Calculated properties

Crystal, System, Method, Switched charge density along c divided by two (Ps) [μC cm⁻²]
wurtzite AlN with Y on 8.33% of the cation sites, "stress-free, one quasi-random Al44Y4N48 cell, uniform polarization reversal through the layered hexagonal structure", DFT (LDA), 127.7
w-Al0.67Sc0.33N:Y with Y at 8.33% of cation sites, "film orientation (0001), biaxial strain -2%, one Al28Sc16Y4N48 SQS, switching path: uniform, via layered hexagonal", DFT-r2SCAN, 115.2
w-Al0.75Sc0.25N:Ga with Ga at 50% of cation sites, "fully relaxed, one Ga24Sc12Al12N48 SQS, uniform switching through the layered hexagonal (P6_3/mmc) structure", DFT-r2SCAN, 120.9
wurtzite Al0.75Sc0.25N with Mg on 6.25% of the cation sites and compensating vacancies on 2.08% of the N sites, "fully relaxed, one Al33Sc12Mg3N47 SQS, uniform switching through the layered hexagonal (P6_3/mmc) structure", DFT-PBEsol, 106.3
w-AlN:Sc with Sc at 29.2% of cation sites, "fully relaxed, one Al34Sc14N48 SQS, uniform switching through the layered hexagonal (P6_3/mmc) structure", DFT-r2SCAN, 114.8
wurtzite Al0.67Sc0.33N with O on 12.5% of the anion sites and compensating vacancies on 4.17% of the cation sites, "stress-free, one quasi-random Al30Sc16N42O6 cell, uniform polarization reversal through the layered hexagonal structure", DFT-r2SCAN, 101.6
w-Al0.75Sc0.25N:Y with Y at 4.17% of cation sites, "fully relaxed, one Al34Sc12Y2N48 SQS, uniform switching through the layered hexagonal (P6_3/mmc) structure", DFT-r2SCAN, 114.1
w-AlN:Sc with Sc at 33.3% of cation sites, "film orientation (0001), biaxial strain +1%, one Al32Sc16N48 SQS, switching path: uniform, via layered hexagonal", DFT-PBEsol, 100.3